DFT results

* GaMe3 adsorbed on Mo(110), with half a layer of O in threefold hollows (2×1), not dissociated, surface concentration 0.89E14 cm-2: r2SCAN+rVV10 (remark: at best metastable, as a reacted form is lower in r2SCAN+rVV10) Bader net charge on the adsorbed molecule or its fragments 0.11 e, work function change upon adsorption -0.42 eV